DFT results

Formula; System; Method; Remark; Relative free energy ΔG of the adduct IM1 at 25 °C (separated reactants taken as zero) [kJ mol⁻¹]
cleavage of the Si–O bond by H₃PO₄ in water for the SiF₃-OSiH₃ cluster model of SiO₂; explicit solvation by 3 further H2O, 1 mol dm⁻³ etchant, by an associative mechanism; r²SCAN-D4/SMD//B3LYP-D4; this method missed its lab check; 4.2